Simulation summary

Crystal; Symmetry; Method; Formation enthalpy [eV/atom]
Ti₂RuAl; #123; PBE; -0.50
Ru₂Cu; #123; PBEsol; 1.14